[HSE06 hybrid DFT] polar orthorhombic hafnium oxide (space group Pca2₁, orthorhombic), Si_O defect, site 4a, local environment Hf: 3, O: 1, mean bond length at the site 2.21 Å (remark: a further charge may be stable): maximum stable charge state, q_max = 6 e, lowest stable charge state q = -2 e
[HSE06 hybrid DFT] bixbyite In2O3 (space group Ia-3), interstitial F next to interstitial H, charge +1, spin 1/2, about C1 symmetry, nucleus: F with 3 In at 2.14 to 2.40 Å and 1 O at 2.43 Å, part of the defect, 4.72 Å from the atom with the most spin (remark: the defect's images may have set the spin's place; in a test radical the isotropic part was over 25% off the all-electron value): ¹⁹F isotropic hyperfine interaction A_iso = 14.4 MHz, ¹⁹F axial hyperfine parameter (A∥ − a_iso)/2 = 47.2 MHz
[r2SCAN meta-GGA] amorphous In-Ga-Zn oxide (In:Ga:Zn = 1:3:2), Zn atom (bonded to 4 O; 3.36 Å from the defect) at interstitial H (charge -1; as H on metal; nearest metals Zn at 1.7 Å, Zn at 2.1 Å, Ga at 2.5 Å, In at 3.2 Å and Zn at 3.4 Å) (remark: such values missed their lab check; a learned potential made the glass; usually not the lowest form at this charge): ⁶⁷Zn quadrupolar coupling constant C_Q = 24.5 MHz, asymmetry η_Q of the quadrupole coupling tensor = 0.69
[ωB97M-V//PBE0-D3(BJ)] the gas-phase reaction Zr(NMe2)3(SH) → Zr(NMe2)3 + SH (remark: not checked against measurements): BDE at 298 K = 405.7 kJ/mol, Δ_rG (298 K, 1 bar) = 364 kJ/mol, Δ_rG (500 K, 1 bar) = 334 kJ/mol, Δ_rG (700 K, 1 bar) = 305 kJ/mol
[LAK + defect scattering theory] Al₂Sc (space group Fd3̄m, cubic), Oᵢ defect (remark: not checked against measurements): residual resistivity per atomic percent in the dilute limit = 24.7 μΩ cm per at.%
[harmonic transition-state theory on optB88-vdW//rev-vdW-DF2] conversion of the ring species cyclo[C(CHCH₂)CHCHCHCHCH]* to cyclo[C(CHCH)CHCHCHCHCH]* with release of H* onto Ru(0001) (remark: the same calculation in rev-vdW-DF2 missed its lab check on barriers): lg(k_fwd/s⁻¹) at 200 °C = 8.1, lg(k_fwd/s⁻¹) at 300 °C = 8.9, lg(k_fwd/s⁻¹) at 400 °C = 9.5, log10 of the reverse rate constant in s⁻¹ at 300 °C, per site at unit coverages = 6.7, log10 of the reaction probability per gas-surface collision at 300 °C = 0.0
[r2SCAN meta-GGA] amorphous phase of In-Ga-Zn-O with 1:2:1 cation stoichiometry, Ga atom (bonded to 4 O at 1.82 to 1.94 Å), pristine structure from quench run 1 (remark: such values missed their lab check; a learned potential made the glass; the sign means little, as η is near 1): NQCC C_Q for Ga-71 = 22.8 MHz, asymmetry η_Q of the quadrupole coupling tensor = 0.95
[transition-state theory on rev-vdW-DF2//r2SCAN+rVV10] clean Si₀.₅Ge₀.₅(001)-(2×1) with a_in-plane = a_Si (ε = −2.0%), reaction SiH2Cl2(g) → SiHCl2* + H* (dissociative adsorption; SiHCl2 goes to the Si atom and H to the Ge atom) at the two atoms of one dimer (bare Si and bare Ge), 2.36 nm² simulation cell (remark: r2SCAN+rVV10 missed its lab check on barriers; one random arrangement of the alloy): log10 k (s⁻¹) for barrier crossing from the adsorbed state, 800 °C = 9.7, log10 k (s⁻¹) for barrier crossing from the adsorbed state, 1000 °C = 10.1
[transition-state theory on ωB97M-V//r2SCAN+rVV10] amorphous Al2O3 with 7.2 OH per nm², reaction acetone → C3H5O* + H* (as an enolate), 1.11 nm² cell, gas at 10 Pa (remark: r2SCAN+rVV10 missed its lab check on sticking probabilities; a lower path may exist; includes a surface proton's move; one patch of a glass that a learned potential made; other bonds change too; the slab has a lower form; with estimated vibrations): log10 k_fwd (k_fwd in s⁻¹, adsorbed reactant) at 250 °C = 1.6
[CCSD(T)//ωB97X-D3(BJ)] gaseous RuO3F2, name: difluorotrioxoruthenium (remark: not checked against measurements; spin-contaminated): IP_ad (cation rearranges during geometry optimization) = 10.79 eV, electron affinity (vertical) = 4.46 eV
[r2SCAN meta-GGA] amorphous In-Ga-Zn oxide (In:Ga:Zn = 5:1:6), In atom (bonded to 5 O; 3.77 Å from the defect) at interstitial H (charge -1; as H on metal; nearest metals In at 2.1 Å, In at 2.2 Å, In at 2.2 Å, In at 2.9 Å and Zn at 2.9 Å) (remark: not checked against measurements; a learned potential made the glass; usually not the lowest form at this charge; without the cell's charged background, about 0.2 eV higher per unit of positive charge; with the core hole its sign may differ): In 1s BE shift (initial state only) vs. mean In BE of the defect-free film = 0.30 eV, initial-state contribution to the In 1s binding energy shift, referenced to the same atom with no defect present = 0.01 eV
[transition-state theory on r2SCAN+rVV10 (no better than guessing on published processes)] clean TiN(100) versus NH₂/NH-terminated amorphous Si₃N₄ (4.3 and 4.3 nm⁻², respectively), initial uptake of (2,4-dimethylpentadienyl)(ethylcyclopentadienyl)ruthenium after the inhibitor ethanol (100 Pa; a layer with a one-molecule gap in each cell wherever it stays), precursor supplied at 10 Pa (remark: this method missed its lab check on sticking probabilities; first steps on ideal surfaces, not a film's selectivity; one patch of a glass that a learned potential made; the slab has a lower form; this approach missed its lab check on selectivity; uptake on Si3N4 is rough; uptake on TiN(100) is rough): log₁₀ of the uptake-rate ratio of TiN(100) to Si₃N₄ at 250 °C = -23.8, log₁₀ of the uptake-rate ratio of TiN(100) to Si₃N₄ at 350 °C = -21.0
[harmonic transition-state theory on RPBE//rev-vdW-DF2] the reaction Al(CH3)BrCl* → Al(CH3)Cl* + Br* on Al/Sc-terminated Al3Sc(111): lg(k_fwd/s⁻¹) at 200 °C = 11.1, lg(k_fwd/s⁻¹) at 300 °C = 11.3, lg(k_fwd/s⁻¹) at 400 °C = 11.4, log10 of the reverse rate constant in s⁻¹ at 300 °C, per site at unit coverages = 9.2, log10 of the reaction probability per gas-surface collision at 300 °C = 0.0
[harmonic transition-state theory on RPBE//rev-vdW-DF2] loss of one H atom from adsorbed CH₃CHOH to the Mo(110) surface, leaving CH₂CHOH* and H*: lg(k_fwd/s⁻¹) at 200 °C = 8.8, lg(k_fwd/s⁻¹) at 300 °C = 9.5, lg(k_fwd/s⁻¹) at 400 °C = 10.0, log10 of the reverse rate constant in s⁻¹ at 300 °C, per site at unit coverages = 5.7
[r2SCAN+rVV10] O-adsorbed W(110) (θ = 28.3 O/nm², initially adsorbate-free surface), reaction O(g) → O(surface), in-plane supercell area: 0.85 nm2 (remark: this method missed its lab check; a rebuilt layer, which a real surface needn't reach): mean reaction energy between zero coverage and this coverage = -6.34 eV
[LAK + Boltzmann transport with a constant relaxation time] L10 NbIr, r2SCAN-relaxed structure (remark: the same calculation in r2SCAN missed its lab check on Hall coefficients for a constant mean free path; the lattice has imaginary phonons at 295 K in one or more functionals): low-field Hall coefficient R_0 for H ∥ a at T = 295 K = 1.50 ×10⁻¹⁰ m³/C, 295 K low-field ordinary Hall coefficient (B along c, electrons negative, holes positive) = 0.958 ×10⁻¹⁰ m³/C, low-field ordinary Hall constant at 295 K, averaged over field directions (positive if hole-like) = 1.32 ×10⁻¹⁰ m³/C
[r2SCAN+rVV10] vacancy-compensated Ca-doped HfO₂ in the antipolar Pbca structure, 3.12% Ca on cation sites, 1.56% V_O on O sites, in-plane cell vectors of the polar phase's (001) plane scaled by -3% biaxial strain, own orientation of lowest energy, one special quasi-random Hf₃₁CaO₆₃ cell (remark: not checked against measurements): total energy difference with respect to the Pca2_1 ferroelectric film = -93.2 meV per formula unit
[HSE06 on r2SCAN geometries] InGaZnO₄ (amorphous), Ga atom (bonded to 4 O; 3.86 Å from the defect) at interstitial H (charge -1; as H on metal; nearest metals Ga at 1.6 Å, Zn at 2.9 Å, Ga at 3.2 Å, In at 3.2 Å and Ga at 3.3 Å) (remark: such values missed their lab check; a learned potential made the glass; usually not the lowest form at this charge): NQCC C_Q for Ga-71 = 28.9 MHz
[B3LYP-D4/C-PCM] first transition state for hydrolysis of the Si-O bond of the SiO₂ cluster model Si(OSiH₃)₂(OCH₃)-OSiH₃ in aqueous solution, 3 further explicit waters, in pure water, associative path; at this point: Si-O forms: Si–O distance to the leaving group = 1.639 angstrom, imag. freq. (abs. value) = 93 cm⁻¹, internuclear distance of the nascent Si–O bond = 2.215 angstrom, entering group–reaction centre–leaving group angle = 80 deg
[scalar-relativistic r2SCAN] an isolated pair of neutral Mn and Lu atoms, lowest electronic state found, the interaction energy over the bare nuclei's repulsion (remark: not checked against measurements): screening function at an interatomic distance of 0.3 Å = 0.115, screening function at an interatomic distance of 0.35 Å = 0.0890, screening function at an interatomic distance of 0.4 Å = 0.0688, screening function at an interatomic distance of 0.45 Å = 0.0535, screening function at an interatomic distance of 0.5 Å = 0.0422, screening function at an interatomic distance of 0.6 Å = 0.0272
[r2SCAN meta-GGA] Cl at the Cu/rock-salt TaN coincidence interface (Cu(111) ∥ TaN(111), Ta-terminated), substitutional at the Cu site under greatest compression, 0.72 nm² per solute, 13:9 supercell matching, rotation 13.9°, in-plane strain in TaN of -2.3% and -2.3% (remark: not checked against measurements; an idealized interface, with no sites tried inside the TaN; the partner has distorted): E_seg relative to a substitutional site in bulk Cu (negative if bound) = -0.48 eV
[transition-state theory on r2SCAN+rVV10] bare Co(0001), MoO2Cl2 adsorbed on a full inhibitor layer of butanethiol (bound by BuSH → C4H9S* + ½ H2; 6.1 per nm²), less one molecule per cell,, 1.47 nm² cell, gas at 10 Pa (remark: not checked against measurements; with estimated vibrations): log10(equilibrium coverage) of the molecularly adsorbed species at 400 °C, as a fraction of sites and with reactions neglected = 0.0
[scalar-relativistic CCSD(T)] isolated Ba⁰–Pt⁰ atom pair, collision: head-on, energy: CM frame, electronic state: lowest found (remark: not checked against measurements; lacks spin-orbit coupling, which matters here): r_min(E = 1 eV) = 1.884 angstrom, r_min(E = 3 eV) = 1.827 angstrom, r_min(E = 10 eV) = 1.694 angstrom, r_min(E = 30 eV) = 1.510 angstrom, r_min(E = 100 eV) = 1.263 angstrom
[r2SCAN+rVV10] organosilicate glass (SiCOH) with one methyl group to each Si (modelled as Si22C22O33H66), reaction Si-CH3 + NH3 → Si-NH2 + CH4 of one molecule with one Si-CH3 bond, at one 1.84 Å bond picked for a low transition state, with the attacked Si bonded to 3 O and 1 C, and the leaving C to 3 H and 1 Si at angles of 111°, 111° and 112° to the bond, before the molecule comes (remark: the glass is a bond-switching model): net charge on the attacked Si by Bader partitioning = 3.14 e, QTAIM charge of the leaving C atom = -0.73 e